Simulation summary

| compound | space group | theory | ⟨q_Bader⟩(Co) [e] | ⟨q_Bader⟩(Rh) [e] | ⟨q_Bader⟩(Al) [e] |
|---|---|---|---|---|---|
| Al₂RhCo | P4/mmm, #123 | r2SCAN | -1.44 | -2.60 | 2.02 |